Q: What does sX-LDA give for ordered LiMg0.5Cd0.5Sb (No. 115) (at the lattice parameters of Li2MgCdBi2)?
A: The CBM effective mass is 0.08 m_e.

Task: estimate the HSEsol result for C7Cl5N (Pc).
Answer: calculated bandgap energy 4.0 eV

Q: What does HSE06 give for ordered K2LiAl0.5Ga0.5P2 (No. 23) (at 6 GPa)?
A: The calculated bandgap energy is 2.7 eV.

Q: What does MS-B86bl give for tetragonal Nb4N3?
A: The mean density of states in a window of roughly ±0.2 eV centred on E_F is 0.393 states/eV per atom.